Simulation summary

Crystal; Symmetry; System; Method; Remark; Result
Cs2Na4CuAgO4; Cmmm, orthorhombic; -; r²SCAN; -; theoretical band gap 2.07 eV
TiAuZnGa; Pmmm, orthorhombic; neutral Ga on the Au site (Ga_Au), 32-atom cell, from the pure elements; BEEF-vdW; doubtful: it includes the strain energy of another functional's geometry; defect formation energy -0.47 eV
Nb3MoCN2; Immm; -; MVS; -; near-Fermi-level density of states (DOS, window half-width ≈ 0.2 eV) 0.375 states/eV per atom
TiMnFeAl; F-43m, cubic; (110) face, 4.1 Å film; PBEsol; doubtful; electron work function 4.36 eV
Ru4Co; -; (0001) thin film, about 11 Å thick ({111} on the underlying cubic axes), with Ir for the outermost Ru; r²SCAN; -; "near-Fermi-level density of states (DOS, window half-width ≈ 0.2 eV) 1.049 states/eV per atom; electron spin polarization in an energy window around EF -0.07 %; maximum local spin moment 1.899 μB"
Ga3AlP3Sb; R3m, rhombohedral; (11-20) face, 9.9 Å film; r²SCAN; -; theoretical minimum vertical band gap 1.184 eV
MgCd5Y3Ag3; Imm2; -; LDA; doubtful: it includes the strain energy of another functional's geometry; ΔEf -0.33 eV atom⁻¹
Ag4Al3InSe8; C2, monoclinic; -; PET-OMat-S (machine-learned potential); -; "VRH shear modulus G 15.66 GPa; modulus of elasticity (Hill average) 42.49 GPa; maximum zone-centre phonon frequency ω_max of the modelled cell 344.7 cm^-1; E_mix (ref. AgInSe2 and AgAlSe2, both I-42d) 3.885 meV per atom; Voigt-Reuss-Hill Poisson ratio ν_VRH 0.357; polycrystalline longitudinal sound velocity 3.753 km/s"
Ga5Al2As6Sb; Cm, monoclinic; -; HSE06; -; "theoretical widest gap in the density of states around EF 0.604 eV; theoretical occupied-unoccupied gap 0.604 eV"
Ru7B3; P6_3mc, hexagonal; Cd substitutional on Ru (Cd_Ru) (site 1 of 3), 1 in 28; PBEsol; -; ΔE_sub 1.58 eV
Y3IrAg2; P-3m1, trigonal; (10-10) face, 17.1 Å film; vdW-DF-C09; doubtful: it includes the strain energy of another functional's geometry; surface formation energy 1.53 J/m2
ordered Sr0.75Ca0.25O; Cmmm, orthorhombic; -; optB88-vdW; -; "theoretical widest gap in the density of states around EF 3.345 eV; theoretical occupied-unoccupied gap 3.345 eV"
InGa3Al2N6; P31m, trigonal; (10-10) face, 9.6 Å film; MVS; -; theoretical minimum vertical band gap 2.693 eV
ZrNiIr; Imma, orthorhombic; -; PBEsol; -; volume 15.0 Å^3/atom
Ca3InGa; -; (001) thin film, about 8 Å thick ({110} on the underlying tetragonal axes); LDA; -; electron work function 3.38 eV
BaPtAl2; Cmcm, orthorhombic; (001) face, 3.7 Å film; HSE12s; doubtful: it includes the strain energy of another functional's geometry; surface formation energy 1.06 J/m2